Calculated properties

Task: estimate the GGA-PBE result for ZrCo2Si2 [I4/mmm] (+3% [001] uniaxial strain).
Answer: cell volume per atom 13.7 Å^3/atom